With HSE06, we obtain for Pt_Si–F_i in diamond cubic Si [Fd-3m, No. 227] (charge 0, spin 1/2, about Cs symmetry, nucleus: Si with 3 Si at 2.34 to 2.36 Å and 1 Pt at 2.35 Å, 2.35 Å from the atom with the most spin, mean of 2 alike) (remark: sensitive to the k-mesh) a spin density integrated over the atom's Voronoi cell of 0.155 electrons, a s-projected spin magnetization within the atom's PAW sphere of 0.011 electrons, a p-orbital spin population in the atom's PAW sphere of 0.054 electrons and an integrated d spin density inside the atomic PAW sphere of 0.001 electrons.